Zn3BeS4 (space group R3m) by r2SCAN -> κ_L along a at room temperature (BTE, r2SCAN) 19.30 W m⁻¹ K⁻¹, lattice contribution to the thermal conductivity along b at room temperature (Boltzmann transport, r2SCAN meta-GGA) 19.30 W m⁻¹ K⁻¹, lattice contribution to the c-axis thermal conductivity at room temperature from Boltzmann transport theory at the r2SCAN level 16.86 W m⁻¹ K⁻¹, phonon mean-free-path at a normalised accumulated thermal conductivity of 0.5 at room temperature (Peierls–Boltzmann equation, r²SCAN) 157.8 nm, direction-averaged phonon thermal conductivity of the isotopically pure crystal at room temperature from the Boltzmann transport equation with r2SCAN 19.77 W m⁻¹ K⁻¹, τ_4ph⁻¹/τ_tot⁻¹ for heat-carrying modes (r2SCAN-BTE, T = 300 K) 10.7 %